First-principles data

In experiments on UPtGa (P-62m), the saturation moment per atom is 0.4 μB (Fe2P type, polycrystal, 4.2 K, spontaneous moment). UPtGa (P-62m) was studied in r²SCAN, where its total magnetic moment per atom equals 0.00 μ_B/atom.
Sr12Ca6Mg (R-3) was studied in r²SCAN, where its mean atomic volume equals 51.3 Å3/atom.